{"formula": "t-Hf0.5Zr0.5O2 (101) slab in vacuum (P42/nmc, 6 cation layers)", "case": "3.6 × 3.6 × 5.2 Å indexing cell, Hf,Zr alternating planes, bare, 2 Lu_Hf with 1 V_O per 45 Å² cell, dopants in the sub-surface cation layer", "xc": "PBEsol on r²SCAN+rVV10 geometries", "remark": "the same calculation in r2SCAN+rVV10 missed its lab check; the doped film is only metastable with the dopants in the middle; includes a rearrangement of a face with the dopants in the middle", "E_seg of Lu from mid-film, negative = favorable [eV per Lu]": -0.491}